{"compound": "Y-Pd-In compound Y2Pd5In", "space_group": "I4mm", "method": "r²SCAN", "hyperbolic window width [eV]": 0.00, "⟨ε_2^inter⟩ (800–2500 nm)": 48}
{"compound": "ordered Rb0.5K0.5VO3", "space_group": "C2/c", "method": "r²SCAN", "energy above hull (E_hull) [meV atom⁻¹]": 17, "cohesive energy [eV atom⁻¹]": 5.32, "ρ_calc [g/cm^3]": 3.02}
{"compound": "Zr4BTe4", "space_group": "C2/m", "method": "r²SCAN", "electric field gradient V_zz at B [×10²¹ V/m²]": -0.26, "B-site field-gradient asymmetry parameter": 0.16, "abs(C_Q) for B [MHz]": 0.254, "highest NQR transition frequency for B [MHz]": 0.127}
{"compound": "Ba5TiN4F2", "space_group": "Amm2", "method": "r²SCAN", "calculated lowest direct bandgap [eV]": 1.08}